BCl3 adsorbed on W(110), with half a layer of O in threefold hollows (2×1), coverage 0.88 per nm², intact; r2SCAN+rVV10 (remark: at best metastable, as a reacted form is lower in r2SCAN+rVV10); shortest Cl-W bond length between adsorbate and surface 2.62 angstrom; shortest B-O bond length between adsorbate and surface 1.44 angstrom; maximum change in B–Cl bond length upon adsorption 0.222 angstrom